{"formula": "SrAuZn3", "sg": "I4mm", "xc": "DFT-r2SCAN", "nearest neighbours (Zn–Zn) [Å]": 2.57, "nearest neighbours (Au–Zn) [Å]": 2.61, "nearest neighbours (Sr–Au) [Å]": 3.31}
{"formula": "rhombohedral Sr2MgPtO6", "sg": "No. 148", "xc": "DFT-r2SCAN", "states at the Fermi level [per eV per atom]": 0.33}
{"formula": "tetragonal Mo5B2As", "sg": "No. 140", "xc": "DFT-r2SCAN", "interband ε2 (0.5 eV)": 154, "interband ε2 (0.75 eV)": 85, "interband ε2 (1 eV)": 59, "interband ε2 (1.25 eV)": 48, "interband ε2 (1.5 eV)": 27, "interband ε2 (2 eV)": 16}
{"formula": "BaYAgTe3", "sg": "P21/m", "xc": "r2SCAN+rVV10", "electron effective mass [m_e]": 0.45}
{"formula": "orthorhombic Zr4IrZn3", "sg": "No. 47", "xc": "DFT-r2SCAN", "shear modulus [GPa]": 41.8, "Young's modulus [GPa]": 113, "Poisson ratio": 0.35, "density [g/cm³]": 8.59, "hydrostatic bulk modulus [GPa]": 130, "universal anisotropy index": 2.7}
{"formula": "tetragonal Cs2SnI2Br4", "sg": "No. 139", "xc": "r2SCAN+rVV10", "electron density of states mass [m_e]": 0.32, "effective density of conduction states at 300 K [per cm³]": 4.6e+18, "distance to the next conduction band [eV]": 3.94, "hole mass [m_e]": 1.2, "hole density of states mass [m_e]": 3.2, "effective density of valence states at 300 K [per cm³]": 1.4e+20}
{"formula": "tetragonal Mg5Rh2ZnIn2", "sg": "No. 127", "xc": "DFT-r2SCAN", "electrons per atom (filled shells, In 5p)": 2.9, "band centre from the Fermi level (filled shells, In 5p) [eV]": -2.84}
{"formula": "monoclinic Sr3Au3In8", "sg": "No. 12", "xc": "DFT-r2SCAN", "nearest neighbours (Au–In) [Å]": 2.78, "nearest neighbours (Sr–In) [Å]": 3.36}
{"formula": "tetragonal Sr2MnCu3Ge4", "sg": "No. 115", "xc": "DFT-r2SCAN", "bulk modulus [GPa]": 75}
{"formula": "cubic V6GeP", "sg": "No. 200", "xc": "DFT-r2SCAN", "interband ε2 (0.5 eV)": 75, "interband ε2 (0.75 eV)": 48, "interband ε2 (1 eV)": 45, "interband ε2 (1.25 eV)": 50, "interband ε2 (1.5 eV)": 35, "interband ε2 (2 eV)": 35}
{"formula": "rhombohedral RbLaIn2Cl6", "sg": "No. 146", "xc": "r2SCAN+rVV10 shifted to the HSE06 gap", "onset of direct absorption at 1 per μm [eV]": 4.39, "calculated onset above band gap [eV]": 0.16, "onset of direct absorption at 10 per μm [eV]": 4.61, "direct absorption at 589 nm [per μm]": 0.00, "efficiency of an ideal solar cell 0.5 μm thick by direct absorption [%]": 0.0}
{"formula": "monoclinic KFePd3O8", "sg": "No. 8", "xc": "DFT-r2SCAN", "hole mass (along b) [m_e]": 1.6, "hole mass (at 3° from the normal to the bc plane) [m_e]": 18}
{"formula": "La2Rh3PdGe4", "sg": "P-4m2", "xc": "DFT-r2SCAN", "mean Bader charge (La) [e]": 1.60, "mean Bader charge (Rh) [e]": -0.85, "mean Bader charge (Pd) [e]": -0.57, "mean Bader charge (Ge) [e]": -0.02}
{"formula": "MgTiB4", "sg": "Immm", "xc": "DFT-r2SCAN", "calculated band gap [eV]": 0.00}
{"formula": "tetragonal CoPd9Cu2", "sg": "No. 123", "xc": "DFT-r2SCAN", "electrons per atom (filled shells, Co 3d)": 7.5, "band centre from the Fermi level (filled shells, Co 3d) [eV]": -2.91, "electrons per atom (filled shells, Pd 4d)": 9.3, "band centre from the Fermi level (filled shells, Pd 4d) [eV]": -2.74, "electrons per atom (filled shells, Cu 3d)": 9.8, "band centre from the Fermi level (filled shells, Cu 3d) [eV]": -2.10}
{"formula": "Pd9Cu2Sn", "sg": "P4/mmm", "xc": "DFT-r2SCAN", "electrons per atom (filled shells, Sn 5p)": 2.4, "band centre from the Fermi level (filled shells, Sn 5p) [eV]": -4.33}